crystal  case  functional  remark  result
SiHMe3 adsorbed on bare Mo(110)  not dissociated, surface concentration 0.89E14 cm-2  vdW-DF2  the same calculation in r2SCAN+rVV10 missed its lab check; at best metastable, as a reacted form is lower in r2SCAN+rVV10  E_slab+ads − E_slab − E_ads,free -0.34 eV
HNMe2 adsorbed on amorphous Si3N4 with 4.3 NH2 and 4.3 NH per nm²  coverage 0.86 per nm², intact  ωB97M-V//r2SCAN+rVV10  not checked against measurements; one small patch, and a learned potential made the glass; the surface is metastable, as it has a lower form  E_slab+ads − E_slab − E_ads,free -0.80 eV
H2O adsorbed on Al-terminated RuAl(100) precovered with 20.5 O per nm²  1.07 nm² of surface per periodic cell  optB88-vdW//rev-vdW-DF2  the same calculation in rev-vdW-DF2 missed its lab check on clean surfaces; the surface itself rearranges; the layer has a lower arrangement that the search missed; may include a further rebuilding of the surface  chemisorption or physisorption energy (negative if bound) -1.27 eV; adsorption energy difference from the bare surface (positive if weaker) -0.67 eV
H2O on clean InP(110)  not dissociated, surface concentration 0.68E14 cm-2  HSE06-D3//r2SCAN+rVV10  the same calculation in r2SCAN+rVV10 missed its lab check  E_slab+ads − E_slab − E_ads,free -0.92 eV
SiH(NMe2)3 adsorbed on amorphous Al2O3 with 7.2 F per nm²  not dissociated, surface concentration 0.90E14 cm-2  RPBE-D3//r2SCAN+rVV10  not checked against measurements; one small patch, and a learned potential made the glass; the surface is metastable, as it has a lower form  E_slab+ads − E_slab − E_ads,free -1.79 eV
tBuCOOH adsorbed on amorphous SiO2 with 4.1 Si-CH3 per nm²  not dissociated, surface concentration 0.69E14 cm-2  rev-vdW-DF2//r2SCAN+rVV10  not checked against measurements; one small patch, and a learned potential made the glass; at best metastable, as a reacted form is lower in r2SCAN+rVV10  E_slab+ads − E_slab − E_ads,free -0.55 eV
CH2CHCCH adsorbed on the Si-terminated (10-11) surface of hexagonal MoSi2  -  RPBE//rev-vdW-DF2  the same calculation in rev-vdW-DF2 missed its lab check  chemisorption or physisorption energy (negative if bound) -2.42 eV; formation energy with CH4(g) and H2(g) as reference states 4.70 eV
benzaldehyde adsorbed on Si(100)-(2×1), with one H on each dimer atom  not dissociated, surface concentration 0.85E14 cm-2  HSE06-D3//r2SCAN+rVV10  not checked against measurements; at best metastable, as a reacted form is lower in r2SCAN+rVV10  E_slab+ads − E_slab − E_ads,free -0.48 eV
tBuOH adsorbed on amorphous HfO2 with 6.7 OH per nm²  not dissociated, surface concentration 0.84E14 cm-2  RPBE-D3//r2SCAN+rVV10  not checked against measurements; one small patch, and a learned potential made the glass  E_slab+ads − E_slab − E_ads,free -1.02 eV
CO2(ads) on freestanding ML-MoS2  not dissociated, surface concentration 0.72E14 cm-2  r2SCAN+rVV10  not checked against measurements  E_slab+ads − E_slab − E_ads,free -0.18 eV
surface-bound SiCl3CH2CHCH2 on silicon-terminated CoSi2(111)  -  rev-vdW-DF2  this method missed its lab check  chemisorption or physisorption energy (negative if bound) -0.66 eV; formation energy (gas-phase reference states: CH4, SiH4, HCl, H2) -0.23 eV
TaCl5 on fluorinated wurtzite ZnO(10-10) with 11.9 F/nm²  not dissociated, surface concentration 0.75E14 cm-2  HSE06-D3//r2SCAN+rVV10  not checked against measurements; the surface is metastable, as it has a lower form; at best metastable, as a reacted form is lower in r2SCAN+rVV10; a bond of the surface opens  E_slab+ads − E_slab − E_ads,free -1.60 eV
ZrCp(NMe2)3 adsorbed on bare Ge(100), with buckled dimers (p(2×2))  not dissociated, surface concentration 0.78E14 cm-2  rev-vdW-DF2//r2SCAN+rVV10  the same calculation in r2SCAN+rVV10 missed its lab check  E_slab+ads − E_slab − E_ads,free -1.54 eV
Ru(PF3)5 adsorbed on Ru(0001) with an N precoverage of 3.8 nm⁻²  1.59 nm² of surface per periodic cell  r2SCAN+rVV10//rev-vdW-DF2  the same calculation in rev-vdW-DF2 missed its lab check on clean surfaces  chemisorption or physisorption energy (negative if bound) -0.93 eV; adsorption energy difference from the bare surface (positive if weaker) -0.14 eV
SiH4 adsorbate on a clean bixbyite Y2O3(111) slab  not dissociated, surface concentration 0.52E14 cm-2  ωB97M-V//r2SCAN+rVV10  not checked against measurements  E_slab+ads − E_slab − E_ads,free -0.81 eV
trimethyl(pyrrolidino)silane adsorbed on hydroxylated anatase TiO2(001), with 4.7 terminal OH per nm²  not dissociated, surface concentration 0.78E14 cm-2  ωB97M-V//r2SCAN+rVV10  not checked against measurements; the real surface's reconstruction is left out; at best metastable, as a reacted form is lower in r2SCAN+rVV10  E_slab+ads − E_slab − E_ads,free -1.10 eV
EtOH adsorbed on bare AlN(10-10)  not dissociated, surface concentration 1.08E14 cm-2  HSE06-D3//r2SCAN+rVV10  not checked against measurements; at best metastable, as a reacted form is lower in r2SCAN+rVV10  E_slab+ads − E_slab − E_ads,free -1.76 eV
3-hexyne adsorbed on hydroxylated monoclinic ZrO2(-111), with 4.5 bridging OH per nm²  not dissociated, surface concentration 0.75E14 cm-2  r2SCAN+rVV10  not checked against measurements  E_slab+ads − E_slab − E_ads,free -0.81 eV
SiHCl3 adsorbed on the hydrogen-terminated Si0.5Ge0.5(100) surface with a (2×1) dimer reconstruction and a single H on each dimer atom  not dissociated, surface concentration 0.82E14 cm-2  r2SCAN+rVV10  not checked against measurements; one random arrangement of the alloy  E_slab+ads − E_slab − E_ads,free -0.31 eV
H2O adsorbed on Cu(100), with half a layer of Cl in fourfold hollows (c(2×2))  coverage 0.99 per nm², intact  vdW-DF2  not checked against measurements  E_slab+ads − E_slab − E_ads,free -0.17 eV
ZnEt2 adsorbed on TiN(111), with a full layer of O in the places of the next N, and H on one O in three  not dissociated, surface concentration 0.62E14 cm-2  rev-vdW-DF2  not checked against measurements; an idealized termination  E_slab+ads − E_slab − E_ads,free -0.59 eV
Al(iPr-amd)(C2H5)2 adsorbed on Al-terminated θ-CuAl2(001)  iPr-amd: N,N'-diisopropylacetamidinate  RPBE//rev-vdW-DF2  the same calculation in rev-vdW-DF2 missed its lab check  chemisorption or physisorption energy (negative if bound) 1.39 eV; reaction energy to form it from solid aluminum and gaseous CH4, NH3 and H2 11.95 eV
(1,3-cyclohexadiene)(methylcyclopentadienyl)iridium adsorbed on Ir(111), with a quarter layer of O in fcc hollows (2×2)  not dissociated, surface concentration 0.98E14 cm-2  rev-vdW-DF2  not checked against measurements  E_slab+ads − E_slab − E_ads,free -1.25 eV
AlMe3 adsorbed on GaN(10-10), with one OH on each top Ga and one H on each top N  not dissociated, surface concentration 1.01E14 cm-2  RPBE-D3//r2SCAN+rVV10  not checked against measurements; counts from the monomer, though the vapour can be largely dimers  E_slab+ads − E_slab − E_ads,free -1.22 eV
atomic Br adsorbed on Si-terminated C54-TiSi2(111)  -  rev-vdW-DF2  this method missed its lab check  chemisorption or physisorption energy (negative if bound) -2.87 eV; formation energy with HBr(g) and H2(g) as reference states -1.18 eV
SiH4 adsorbed on a free monolayer of MoSe2  coverage 0.66 per nm², intact  rev-vdW-DF2//r2SCAN+rVV10  not checked against measurements  E_slab+ads − E_slab − E_ads,free -0.18 eV
Al(C2H5)2(CH3) adsorbed on Al-terminated Al3Ta(110)  -  r2SCAN+rVV10//rev-vdW-DF2  the same calculation in rev-vdW-DF2 missed its lab check  chemisorption or physisorption energy (negative if bound) -1.54 eV; E_f [reference phases: Al(s), CH4(g), H2(g)] 2.43 eV